compound  symmetry  system  method  remark  result
beta-Si$_3$N$_4$  -  complex of a carbon-for-nitrogen substitution and a magnesium-for-silicon substitution, charge -1, on the N site with 3 Si at 1.73 Å, atom: Mg with 3 N at 1.93 to 1.94 Å and 1 C at 2.10 Å, part of the defect  HSE06 ΔSCF on r2SCAN geometries  such values missed their lab check, which had only other elements; the frozen core may make Mg's shifts 10 to 20% too large  core-level Mg 2p binding-energy shift (relative to Mg on Si's site at charge -2) 0.45 eV
ZnO  -  complex of a magnesium-for-zinc substitution and a silicon-for-zinc substitution, charge +2, atom: Mg with 4 O at 1.94 to 2.06 Å, part of the defect  PBEsol ΔSCF on r2SCAN geometries  such values missed their lab check, which had only other elements; the frozen core may make Mg's shifts 10 to 20% too large  core-level Mg 2p binding-energy shift (relative to Mg on Zn's site at charge 0) 1.12 eV
monoclinic HfO2  P21/c  F on O's site next to Mg on Hf's site, charge -1, on the O site with 3 Hf at 2.04 to 2.14 Å, atom: Mg with 6 O at 2.01 to 2.48 Å and 1 F at 2.19 Å, part of the defect  PBEsol ΔSCF on r2SCAN geometries  such values missed their lab check, which had only other elements; the frozen core may make Mg's shifts 10 to 20% too large  core-level Mg 2p binding-energy shift (relative to Mg on Hf's site at charge -2) 0.47 eV
MgO  Fm-3m  F on O's site next to a vacancy of Mg, charge -1, atom: Mg with 5 O at 2.02 to 2.14 Å and 1 F at 2.18 Å, 2.2 Å from the defect  HSE06 ΔSCF on r2SCAN geometries  such values missed their lab check, which had only other elements; the frozen core may make Mg's shifts 10 to 20% too large  core-level Mg 2p binding-energy shift (relative to the perfect crystal) 0.01 eV
low quartz (SiO$_2$)  -  complex of an arsenic-for-silicon substitution and a magnesium-for-silicon substitution, charge -1, atom: Mg with 4 O at 1.86 to 1.99 Å, part of the defect  r2SCAN ΔSCF  such values missed their lab check, which had only other elements; the frozen core may make Mg's shifts 10 to 20% too large  core-level Mg 2p binding-energy shift (relative to Mg on Si's site at charge -2) 1.28 eV; initial-state part of the Mg 2p shift (relative to Mg on Si's site at charge -2) 1.29 eV; final-state (screening) part of the Mg 2p shift (relative to Mg on Si's site at charge -2) -0.01 eV
InGaZnO$_4$  #10  complex of antisite gallium on the zinc sublattice and a magnesium-for-zinc substitution, Ga and Zn ordered in rows, charge +1, atom: Mg with 5 O at 1.96 to 2.20 Å, part of the defect  PBEsol ΔSCF on r2SCAN geometries  such values missed their lab check, which had only other elements; the frozen core may make Mg's shifts 10 to 20% too large  core-level Mg 2p binding-energy shift (relative to Mg on Zn's site at charge 0) 0.35 eV
α-Al$_2$O$_3$  -  complex of a carbon-for-aluminum substitution and a magnesium-for-aluminum substitution, charge 0, atom: Mg with 6 O at 1.93 to 2.09 Å, part of the defect  HSE06 ΔSCF on r2SCAN geometries  such values missed their lab check, which had only other elements; the frozen core may make Mg's shifts 10 to 20% too large  core-level Mg 2p binding-energy shift (relative to Mg on Al's site at charge -1) 0.85 eV
GaN  -  complex of a boron-for-gallium substitution and a magnesium-for-gallium substitution, charge -1, atom: Mg with 4 N at 2.02 to 2.09 Å, part of the defect  r2SCAN ΔSCF  such values missed their lab check, which had only other elements; the frozen core may make Mg's shifts 10 to 20% too large  core-level Mg 2p binding-energy shift (relative to Mg on Ga's site at charge -1) 0.20 eV; initial-state part of the Mg 2p shift (relative to Mg on Ga's site at charge -1) 0.20 eV; final-state (screening) part of the Mg 2p shift (relative to Mg on Ga's site at charge -1) 0.00 eV